With r²SCAN+rVV10, we obtain for the etch step Cl2(g) → Cl (held as an anion, near the surface but with no covalent bond to it) + Cl (on the site's own Si and its neighbour Si), with the surface's Si-Si (the named bond) parted (the first reaction of Cl2 near the Si-Si dimer bond of (*Ge)2(*SiCl)SiCl; Ge in place of two of the site's Si neighbours) on mono-Cl-terminated Si(100)-(2×1) (one Cl bonded to each dimer atom) (1.18 nm² cell) (remark: not checked against measurements) an adsorption energy before reaction (negative if bound) of -0.18 eV and a reaction energy (from the separated reactants to the product) of -0.24 eV.